Calculated properties

| crystal | space group | case | theory | computed band gap [eV] |
|---|---|---|---|---|
| Ba2SrLaRuZnO8 | Amm2, #38 | - | HSE06 | 2.5 |
| KCuSiC | P4mm, #99 | - | HSE06 | 1.1 |
| La2Rh2Au | P4/mbm, #127 | - | HSE06 | 0.0 |
| Pt4CuSn | C2/m, #12 | - | HSE12s | 0.0 |
| FeIr2Rh | I-4m2, #119 | - | optB88-vdW | 0.0 |
| InGaAl2Se6 | Cm, #8 | - | MN12-SX | 1.6 |
| Ba2FeSe | P21/m, #11 | - | PBEsol | 0.0 |
| Ta2W | I4/mmm, #139 | (001) slab, film thickness 9.8 Å | HSE06 | 0.0 |
| CaBi2O4 | Fdd2, #43 | - | HSE06 | 2.1 |
| ZrGa2Al3 | C2/c | (001) surface, 15.6 Å film | TM | 0.0 |
| CdHgTe2 | I-42d | (110) surface, 9.2 Å film | HSE06 | 1.7 |
| AuIn8Bi2 | C2/m, #12 | (001) slab, film thickness 14.5 Å | PBEsol | 0.0 |